Computed values

## Mg3VS4 (I4/mmm), temperature: 300, grain: 20
r2SCAN+rVV10 results
relative weight of four-phonon processes in the scattering of heat-conducting phonons at 300 K (r2SCAN Boltzmann transport): 12.7 %
MFP below which phonons contribute 50% of κ_lat at 300 K (r²SCAN, BTE): 82.0 nm

## hexagonal BaTiO3 (P63/mmc)
r2SCANh results
net magnetization: 0.00 Bohr magnetons per atom